DFT results

LiTl2NpSe4 [P2/m]; r²SCAN+rVV10; effective mass of electrons: 1.30 m_0
Rb2PdF5 [P4/mmm]; r²SCAN; effective mass of electrons: 0.73 m_0
NpBr2F [R3m]; r²SCAN+rVV10; effective mass of electrons: 38.00 m_0
Li3AgAt4 [I-42m]; r²SCAN+rVV10; effective mass of electrons: 0.25 m_0
GaPSe4 [C2/c]; r²SCAN+rVV10; effective mass of electrons: 0.64 m_0
Li2TiSe3 [C2/m]; r²SCAN; effective mass of electrons: 1.40 m_0
Cs4La3BiS8 [R-3m]; r²SCAN+rVV10; effective mass of electrons: 0.65 m_0
Ga2GeBr8 [C2/m]; r²SCAN+rVV10; effective mass of electrons: 0.72 m_0
BaAgScS3 [Cmcm]; r²SCAN; effective mass of electrons: 0.99 m_0
CaMoSbO6 [C2/c]; r²SCAN+U; effective mass of electrons: 2.70 m_0
VSb3(PO4)6 [R3]; r²SCAN+U; effective mass of electrons: 0.79 m_0
ordered Hg0.5Zn0.5S [Pmn2_1]; r²SCAN; effective mass of electrons: 0.14 m_0
CsCaP3O9 [Pnma]; r²SCAN; effective mass of electrons: 0.56 m_0
BiCoSnO5 [C2/c]; r²SCAN+U; effective mass of electrons: 8.60 m_0
KLu(SeO4)2 [R-3]; r²SCAN; effective mass of electrons: 0.59 m_0
C8H16Au2N8Pt [P-1]; r²SCAN+rVV10; effective mass of electrons: 0.54 m_0
Pm2P3N7 [C2/c]; r²SCAN; effective mass of electrons: 1.10 m_0
Y3AlVS7 [P6_3]; r²SCAN; effective mass of electrons: 2.00 m_0
NaSrLaH6 [P3]; r²SCAN; effective mass of electrons: 1.10 m_0
FrK5Cl6 [C2/m]; r²SCAN+rVV10; effective mass of electrons: 0.44 m_0
Na2HoYSe4 [P2/m]; r²SCAN+rVV10; effective mass of electrons: 0.53 m_0
SeOCl2 [P21/c]; r²SCAN+rVV10; effective mass of electrons: 1.50 m_0
KCmMo2O8 [I-4]; r²SCAN; effective mass of electrons: 2.00 m_0
C3H3KO3 [P21/c]; r²SCAN+rVV10; effective mass of electrons: 4.10 m_0
Cs2CePmSe4 [P2/m]; r²SCAN+rVV10; effective mass of electrons: 0.62 m_0
TiVI6 [P-31m]; r²SCAN+U+rVV10; effective mass of electrons: 2.60 m_0
C15H18ClNO4S [P2_1]; r²SCAN+rVV10; effective mass of electrons: 9.60 m_0
Na2CuHgCl6 [P1]; r²SCAN+rVV10; effective mass of electrons: 19.00 m_0
GdTeBr [Pmmn]; r²SCAN+rVV10; effective mass of electrons: 3.00 m_0
CsVO(SO4)2 [P21/c]; r²SCAN; effective mass of electrons: 10.00 m_0
Pb5Zr3Ti2O15 [Cm]; r²SCAN; effective mass of electrons: 2.30 m_0
ZnPt3O6 [Cmmm]; r²SCAN; effective mass of electrons: 2.30 m_0